crystal; symmetry; method; calculated difference between the direct and fundamental band gaps (GLLB-SC) [eV]
Cs3Sb7; R3c; GLLB-SC; 0.02